DFT results

compound, symmetry, theory, result
KNa2ScI6, R3, r²SCAN+rVV10, magnitude of the Sc quadrupole coupling constant 0.827 MHz; highest-frequency Sc NQR line 0.177 MHz
KMnSn2Cl8, P-1, r²SCAN+U+rVV10, effective mass of electrons 1.70 m₀
BaLa2Mn3O9, P-3c1, r²SCAN+U, nearest-neighbour bond length d(Mn–O) 1.96 Å; nearest-neighbour bond length d(La–O) 2.51 Å; nearest-neighbour bond length d(Ba–O) 2.68 Å
TiMnCu4Ga2, P4/mmm, DFT-r2SCAN, formation enthalpy -0.19 eV/atom
Ba3Hg10In, Immm, DFT-r2SCAN, reflectance at 450 nm 62 %; reflectance at 550 nm 62 %; reflectance at 633 nm 64 %; reflectance at 650 nm 65 %
Mg2CuN, Cmcm, DFT-r2SCAN, reflectance at 450 nm 40 %; reflectance at 550 nm 43 %; reflectance at 633 nm 60 %; reflectance at 650 nm 63 %
BaAg, Pnma, DFT-r2SCAN, CIELAB lightness L* 78; a* coordinate in CIELAB color space 2; CIELAB yellow-blue coordinate b* 5; chroma C* 6
Ba2Sr, Cm, DFT-r2SCAN, magnetic moment per atom 0.02 μ_B/atom